First-principles data

Compound  Symmetry  Case  Functional  Remark  Closest F-Ru contact [angstrom]  Closest F-O contact [angstrom]  Distance between the F atom and the closest O site of the perfect lattice [angstrom]  Jump length of F [angstrom]
RuO2  P42/mnm  F migration by the interstitial mechanism, at the highest saddle for diffusion along [001], F next to 2 Ru and 6 O  r2SCAN  run without spin, though r2SCAN would give the crystal moments  1.92  2.11  1.44  1.29